Simulation summary

Compound, System, Method, Remark, WF [eV]
HgGeSe2, "freestanding sheet, 180°-twisted bilayer with Se in the hollow position", PBEsol, doubtful, 5.67
VSSe, "sheet, two layers, parallel, Se over V", PBE+D3(BJ), doubtful, 5.49
titanium disulphide, "freestanding sheet, bilayer, 0° twist, S over deeper-lying S", PBE+D3(BJ), -, 5.82
MoSTe, "freestanding sheet, two monolayers stacked with a 180° twist, sulfur above tellurium", PBE+D3(BJ), doubtful, 3.28
NbS2, "sheet, two layers, turned 180°, S over a hollow", r²SCAN, -, 6.25
NbOS, "freestanding sheet, two monolayers stacked with a 180° twist, oxygen above sulfur", PBE+D3(BJ), doubtful, 5.99
TaS2, "sheet, two layers, turned 180°, S over S", r2SCAN+D3(BJ), -, 5.12
HfSTe, freestanding sheet, PBE, -, 4.79
carbon, "freestanding sheet, 2L, parallel orientation, C eclipsing C", SCAN, doubtful, 4.31
HfSeTe, "freestanding sheet, bilayer, parallel stacking, Te over Se", PBE+D3(BJ), doubtful, 4.83
GeSb2Te4, "sheet, two layers, parallel, Te over a deeper Te", LDA, doubtful, 4.45
vanadium(IV) sulfide, "freestanding sheet, double layer, interlayer rotation 180°, S–S eclipsed across the interface", PBE+D3(BJ), -, 5.94
AlInO3, "freestanding sheet, two monolayers stacked with a 180° twist, oxygen above deeper-lying oxygen", HSE03, "doubtful: the step to a band edge, which was taken from another method's bands, may not hold here", 8.95
Ge2SbScSe5, "sheet, two layers, turned 180°, Se over a deeper Se", LDA, doubtful, 4.02
niobium(IV) selenide, "freestanding sheet, 180°-twisted bilayer with Se in the hollow position", r²SCAN, -, 5.72
zirconium(IV) telluride, freestanding sheet, PBE+D3(BJ), -, 4.84